r2SCAN+rVV10 predicts that hydroxylated α-quartz SiO2(0001) (9.7 geminal silanols per nm²) with 9.7 OH per nm² exchanged for F (1.44 nm² cell) has an Ev of the slab relative to E_vac of -9.31 eV and a vacuum-aligned CBM energy of the slab of -2.77 eV.